- FeIr₂Rh, film, in (100) orientation,, ~8 Å thick ({110} of the parent tetragonal lattice), outermost Fe replaced by Ru: DFT-LDA net spin moment 0.3 μ_B/atom